Computed values

amorphous Ta2O5 with 4.7 OH groups/nm², surface O atom (bonded to 2 Ta, and to Hf of the adsorbate; 1.9 Å below the adsorbate-free surface's top heavy atom) beside the adsorbed product of the step O-H* + O-Hf(NMe2)3* → (O)2Hf(NMe2)2* + HNMe2 (earlier: Hf(NMe2)4 binds at O-H and loses NMe2 as HNMe2), areal coverage of 0.79 per square nanometer | r²SCAN ΔSCF on r²SCAN+rVV10 geometries (remark: its lab check passed, but had no case like this; one small patch, and a learned potential made the glass; the surface is metastable, as it has a lower form; the product may have lower forms) | core-level O 1s binding energy (from the vacuum level of the adsorbate-free surface, calibrated to one measured line) 535.23 eV | core-level O 1s binding-energy shift (relative to the substrate's own line) -0.01 eV | initial-state part of the O 1s shift (relative to the substrate's own line) -0.15 eV | final-state (screening) part of the O 1s shift (relative to the substrate's own line) 0.14 eV
bare m-ZrO2(-111) surface, surface Zr atom (bonded to 5 O, and to C of the adsorbate; 0.9 Å below the adsorbate-free surface's top heavy atom) beside the adsorbed product of the step ZnEt* → Zn* + Et* (earlier: ZnEt2 dissociates at its bond to Et), areal coverage of 0.75 per square nanometer | r²SCAN+rVV10 (remark: the product may have lower forms) | shortest bond length Zr-O 1.97 Å | longest bond length Zr-O 2.21 Å | bond length Zr-C (to the adsorbate) 2.88 Å
In-doped wurtzite CdSe (P6₃mc) with 6.25% of the Cd sites replaced by In (1.1×10²¹ cm⁻³), non-SOC calculation, ordered array of charge-neutral dopants, undoped r2SCAN+rVV10 cell parameters | TASK on r²SCAN geometries (remark: not checked against measurements) | shift on doping of the lowest level into which the conduction band edge splits -0.320 eV | spectral weight of the lowest level into which the conduction band edge splits 82 % | shift on doping of the second-lowest level into which the conduction band edge splits 0.685 eV | spectral weight of the second-lowest level into which the conduction band edge splits 17 %
amorphous SiO2 structure of typical density obtained via bond-switching moves, one Cl2 molecule, at one cell's bottleneck, in a ring of 7 Si and 7 O atoms, centred 2.54 Å from the nearest atom of the undisturbed glass, closest contact Cl to O 2.61 Å | PBE0-D3(BJ) on r²SCAN+rVV10 geometries (remark: not checked against measurements; the glass is a bond-switching model) | barrier to permeation (highest point of the easiest path through the glass, relative to the free gas) 1.32 eV | barrier to diffusion (highest point of the easiest path through the glass, relative to the lowest site) 1.91 eV
uncoated beta-Mo2N(001), ordered monolayer of the carboxylic acid C5H10O2 (R-COOH → RCOO* + ½ H2, R = butyl) | BEEF-vdW on rev-vdW-DF2 geometries (remark: this kind of calculation missed its lab check; r2SCAN+rVV10's magnetism here may be an artefact) | packing density with the lowest energy per molecule (out of 3.69 and 5.54) 3.69 molecules/nm²
amorphous In-Ga-Zn oxide (In:Ga:Zn = 4:1:1), Ga atom (bonded to 4 O at 1.82 to 1.89 Å), defect-free, quenched sample 6 | DFT (r2SCAN) (remark: such values missed their lab check; a learned potential made the glass) | quadrupole coupling C_Q of ⁷¹Ga -11.8 MHz | field-gradient asymmetry η 0.81
H-covered AlN(0001)-(2×2) surface with N adatoms, reaction H(g) + H* → H2(g) (abstraction by a radical) at a surface N adatom, lateral cell area of 1.00 nm² | transition-state theory on rev-vdW-DF2//r²SCAN+rVV10 (remark: r2SCAN+rVV10 missed its lab check on barriers) | log10 of the rate of crossing the barrier in s⁻¹ (from the gas at 1 Torr, per free site, 1100 °C) 4.8 | log10 of the rate of crossing the barrier in s⁻¹ (from the gas at 1 Torr, per free site, 1350 °C) 5.0 | log10 of the rate of crossing the barrier in s⁻¹ (from the gas at 1 Torr, per free site, 1600 °C) 5.1
shorted capacitor of polar (Pca21) Hf0.5Zr0.5O2 (001) on Ti-ended TiN(111) and under Pd(111), 8 cation planes thick, ordered alloy, rock-salt TiN and fcc Pd strained to fit the film, abrupt single-domain model, polarization counted from cubic fluorite, polarized toward the top interface, planes counted from the interface that the polarization points away from | r²SCAN+rVV10 (remark: not checked against measurements; the top electrode is strained by up to 5.4%) | mean cation Bader charge in cation plane 7 2.66 e | mean cation Bader charge in cation plane 8 2.46 e
a-In-Sn-O (In:Sn = 5:1) containing an H_i defect, structure 6, 155 atoms per cell | DFT (r2SCAN) (remark: a learned potential made the glass; not checked against measurements; the RPA puts such levels lower in energy) | transition level below conduction band (+1/-1, between each charge's most stable site, counting only the hydride at -1) -1.64 eV
Al3Ru2 (I4/mmm), Cr diffusing by the vacancy mechanism, substituting for Ru, as a complex with a vacant Ru site | DFT (r2SCAN) (remark: not checked against measurements; an upper bound; activation energies built on it missed their lab check) | migration barrier (within the (001) plane) 3.11 eV | upper bound on the migration barrier (in all three dimensions) 6.78 eV | top of the highest hop in which the guest moves (above the lowest guest-vacancy pair) 2.73 eV
reaction MoH2Cp2* → MoH2(Cp)* + (Cp)* on Mo(110) | harmonic transition-state theory on rev-vdW-DF2 (remark: this method missed its lab check on barriers; an adsorbate's ring lies on the surface, and has nearly left its metal; it probably has a faster way to split) | log10 of the forward rate constant in s⁻¹ (200 °C) 9.9 | log10 of the forward rate constant in s⁻¹ (300 °C) 10.6 | log10 of the forward rate constant in s⁻¹ (400 °C) 11.0
initially bare Si-Co-Si-trilayer-terminated CoSi2(111) after adsorption of 16.4 Br per nm², reaction HBr(g) → Br(surface) + 1/2 H2(g), A = 1.10 nm² per surface cell | RPBE//r²SCAN+rVV10 (remark: not checked against measurements; a rebuilt layer, which a real surface needn't reach; r2SCAN+rVV10's magnetism here may be an artefact) | mean reaction energy (from zero up to this coverage) -0.23 eV
wurtzite GaN (P63mc), F_{N}–F_{N} complex, charge +1, spin 1/2, about C1 symmetry, nucleus: Ga with 1 F at 1.88 Å, 2 N at 1.92 to 1.93 Å and 1 Ga at 2.51 Å, 3.19 Å from the atom with the most spin | PBEsol on HSE06 geometries (remark: this charge is never the stable one) | quadrupole coupling eQVzz/h of ⁶⁹Ga 44.7 MHz | net spin on the atom (in its Voronoi cell) 0.147 electrons
HfF4(100) slab, ligand transfer F* + BF2Cl → Cl* + BF3, which hands Cl to a top Hf atom (originally bonded to 6 F), A = 1.52 nm² per surface cell | ωB97M-V//r²SCAN+rVV10 (remark: not checked against measurements) | adsorption energy before reaction (negative if bound) -0.84 eV | reaction energy (from the separated reactants to the separated products) -0.42 eV | reaction energy (from the separated reactants to the adsorbed products, before desorption) -0.72 eV | desorption energy of the gaseous product 0.30 eV
Zn-S bond oxidation in an aqueous medium with Br2 as the oxidizing agent (ZnS represented by a Zn(OH)(H2O)2-SH cluster), 3 additional explicit water molecules, 1 M etchant, stepwise oxidation | r²SCAN-D4/SMD//B3LYP-D4 (remark: this method missed its lab check; in ωB97M-V/SMD it lies below a neighboring minimum, so is no barrier from that side; includes the metal's uptake of water; the metal may hold too few waters) | Gibbs energy of the second transition state relative to the separated reactants (Br-Br breaks and 2 H transfers, 25 °C) -57.7 kJ/mol
fluorine-passivated α-Al2O3(0001) with 15.3 fluorine atoms per nm², ligand transfer F* + BI3 → I* + BFI2, which hands I to a top Al atom (originally bonded to 3 O and 3 F), A = 1.37 nm² per surface cell | transition-state theory on rev-vdW-DF2//r²SCAN+rVV10 (remark: r2SCAN+rVV10 missed its lab check on barriers; a surface atom is also pulled from its site) | log10 of the rate of crossing the barrier in s⁻¹ (from the gas at 1 Torr, per free site, 150 °C) -29.1 | log10 of the rate of crossing the barrier in s⁻¹ (from the gas at 1 Torr, per free site, 250 °C) -23.3 | log10 of the rate of crossing the barrier in s⁻¹ (from the gas at 1 Torr, per free site, 350 °C) -19.4 | log10 of the rate constant of crossing the barrier in s⁻¹ (from the adsorbed state, 150 °C) -20.2 | log10 of the rate constant of crossing the barrier in s⁻¹ (from the adsorbed state, 250 °C) -13.9 | log10 of the rate constant of crossing the barrier in s⁻¹ (from the adsorbed state, 350 °C) -9.6